Formula & Case & Functional & Remark & Result \\
\hline
H-terminated Si(001)-(2×1) except at the reaction site & reaction SiH3CH3(g) → SiH2CH3* + H* (dissociative adsorption) at the two atoms of one dimer (bare Si and bare Si), 2.36 nm² cell & transition-state theory on HSE06-D3(BJ)//r2SCAN+rVV10 & r2SCAN+rVV10 missed its lab check on barriers & log10 of the surface reaction rate constant in s⁻¹, starting from the adsorbed state, at 800 °C 10.9; log10 of the surface reaction rate constant in s⁻¹, starting from the adsorbed state, at 1000 °C 11.0 \\
hydrogen-passivated silicon (110) surface outside the reaction site & reaction Ge2H6(g) → GeH3* + GeH3* (dissociative adsorption) at two bonded surface atoms (bare Ge and bare Ge), 1.25 nm² cell & transition-state theory on HSE06-D3(BJ)//r2SCAN+rVV10 with a ωB97M-V cluster correction & r2SCAN+rVV10 missed its lab check on barriers & log10 of the surface reaction rate constant in s⁻¹, starting from the adsorbed state, at 800 °C 8.4; log10 of the surface reaction rate constant in s⁻¹, starting from the adsorbed state, at 1000 °C 9.1 \\
bare α-quartz SiO2(0001), closed by siloxane bridges & reaction BCl3 → BCl2* + Cl* (dissociative adsorption), 1.44 nm² cell & transition-state theory on HSE06-D3(BJ)//r2SCAN+rVV10 & r2SCAN+rVV10 missed its lab check on barriers; may be largely strain & base-10 logarithm of the forward reaction rate constant (s⁻¹) from the adsorbed complex at 300 °C -19.2; base-10 logarithm of the forward reaction rate constant (s⁻¹) from the adsorbed complex at 400 °C -14.7 \\